Simulation summary

r2SCAN+rVV10 run on In2Ga2AlAs5 in #119 finished: conduction-band effective mass = 0.06 m0
SevenNet-l3i5+D3(BJ) (machine-learned potential) run on LiGaSbH in P3m1 finished: formation energy per atom = -0.15 eV/atom